DFT results

| Compound | Case | Method | Remark | Quadrupole coupling C_Q of ¹⁷O [MHz] | Field-gradient asymmetry η |
|---|---|---|---|---|---|
| low-density a-InGaZnO4 (ρ = 4.75 g/cm³) | O atom (bonded to 2 In, 1 Ga and 1 Zn at 1.92 to 2.16 Å), quenched, defect-free, sample ID 5 | r²SCAN | such values missed their lab check; a learned potential made the glass | -1.75 | 0.71 |